With HISS, we obtain for Cu2 La1 Pt2 [P4/mmm] a V/N of 18.7 Å³/atom.
Calculations on Rb2LiIrCl6 [I4/m] with PET-MAD-S 1.6 (machine-learned potential) (remark: doubtful) yield a shear modulus (VRH average) of 15.81 GPa, a polycrystalline Young's modulus (Hill) of 39.99 GPa, an elastic constant C11 of 51.56 GPa, an elastic constant C12 of 13.54 GPa, an elastic constant C13 of 20.16 GPa and an elastic constant C33 of 44.34 GPa.
With r2SCAN, we obtain for Mo1 Rh2 [P6₃/mmc] a V/N of 14.5 Å³/atom.
Calculations on Zn4As2IBr [I-4] (+1.6% biaxial strain in the (100) plane) with PBEsol yield a lowest optical-branch frequency at the BZ center (negative for an imaginary mode) of 36.32 cm^-1.
With HSE06, we obtain for Fe2 Ti3 Zn1 [P4/mmm] (at 2.5 GPa) a theoretical band gap of 0.00 eV.
Calculations on Al2 B2 Ca1 O7 [R32] with r2SCAN yield an average electron effective mass of 0.54 mₑ.
Calculations on YAu2Sn [I4/mmm] with r2SCAN yield a formation enthalpy of -0.71 eV atom⁻¹.
Calculations on half-Heusler NbIrSn with LDA yield a formation enthalpy of -0.50 eV atom⁻¹.